DFT results

## Zn₂ZrN₂ (P-3m1), on the lattice of Mg2ZrN2
PBEsol results
density of states N(E) averaged over approximately EF ± 0.2 eV: 0.122 states/eV per atom
Drude plasma energy ħω_p averaged over directions: 2.441 eV
free-carrier plasma energy in the ab plane: 2.754 eV
Drude ħω_p (c-axis component): 1.646 eV
directionally averaged resistivity–mean free path product: 46.05 10⁻¹⁶ Ω m²
product of resistivity and electron mean free path in the ab plane: 37.95 10⁻¹⁶ Ω m²

## LaAuPdGe2 (I-4m2)
HSE12 results
density of states N(E) averaged over approximately EF ± 0.2 eV: 0.280 states/eV per atom

## HfTiNbGe (P4mm), on the lattice of HfTiNbSn
HSE06 results
density of states N(E) averaged over approximately EF ± 0.2 eV: 0.543 states/eV per atom
average electron speed at the Fermi level: 4.078 10⁵ m/s

## ZnSnAsSb (R3m)
revTPSS results
density of states N(E) averaged over approximately EF ± 0.2 eV: 0.041 states/eV per atom